compound	space group	functional	p-type Fermi-level pinning energy relative to the valence band maximum [eV]	n-type doping limit below the CBM [eV]
marcasite-type FeSe2	Pnnm	r²SCAN with HSE06 band edges	-0.07	0.32